DFT results

1. hydroxylated tetragonal SrTiO3(001), SrO-ended, with 3.3 OH that bridge two Sr and 3.3 lattice OH per nm², band of the Ti-O stretch of OH bonded to two Sr and Ti (mixed with the symmetric Sr-O stretch of OH bonded to two Sr and Ti; skeletal bend at OH bonded to two Sr and Ti; 3 modes per cell), 1.2 nm² supercell: r2SCAN+rVV10 (remark: such values missed their lab check in r2SCAN+rVV10; the real surface's full reconstruction is left out; less sure, as it couples to atoms that were held) lowest harmonic normal-mode frequency within the band 466 cm-1, highest harmonic frequency in the band 471 cm-1
2. bare β-Si3N4(0001), C atom (bonded to 2 H, C and Ga; one of 2 alike) of intact adsorbed GaEt3, coverage 0.67 per nm²: r2SCAN+rVV10 (remark: the surface is metastable, as it has a lower form; partly dissociated, with a bond stretched by over 18%; at best metastable, as a reacted form is lower) d_C-H 1.09 angstrom, C–C bond length 1.52 angstrom, d_C-Ga 1.95 angstrom, z − z(top heavy atom of the adsorbate-free surface) 2.3 angstrom
3. Ni diffusing along the (10-12)[1-210] STGB of hcp Ru: DFT-r2SCAN (remark: this method missed its lab check; may depend on the cell's width) change in diffusion activation energy from bulk to boundary (direction of lowest activation energy) -0.90 eV, activation enthalpy of s·δ·D<sub>gb</sub> relative to volume diffusion, lowest-energy direction -1.46 eV
4. NH3 adsorbed on Al-terminated D023-ZrAl3(110): r2SCAN+rVV10//rev-vdW-DF2 (remark: the same calculation in rev-vdW-DF2 missed its lab check) ΔE<sub>ads</sub> (negative for stable adsorption) -1.03 eV
5. rutile (TiO<sub>2</sub>), Au-for-Ti substitution, total magnetic moment 0 μB for q = +1 and 1 μB for q = 0: DD-r2SCAN (remark: one charge is never the lowest (negative U); depends on the cell's size; a lower state was found; such barriers missed their lab check, and real ones can be far lower) electron capture barrier from Marcus theory (initial charge state +1) 0.11 eV
6. hydrogen transfer from CH<sub>3</sub>CHCHC* to the Sc/Si-terminated ScSi(010) surface (c < a < b axis convention) to give CH<sub>3</sub>CCHC* and H*: r2SCAN+rVV10//rev-vdW-DF2 (remark: the same calculation in rev-vdW-DF2 missed its lab check) barrier height from the adsorbed reactant to the transition state 0.83 eV
7. HfSSe-on-ZrS<sub>2</sub> bilayer, AbC AbC stacked, with the HfSSe layer ordered S-Hf-Se upward, bottom-up stacking notation, uppercase anions, strained into a commensurate 1×1 cell: rev-vdW-DF2 (remark: not checked against measurements) calculated bandgap 0.44 eV
8. wurtzite AlN with Zn on 12.5% of the cation sites and Sn on 12.5% of the cation sites, stress-free, one quasi-random Al36Zn6Sn6N48 cell, uniform polarization reversal through the layered hexagonal structure: HSE06 on r2SCAN+rVV10 geometries (remark: not checked against measurements) polarisation switching barrier 271.4 meV per formula unit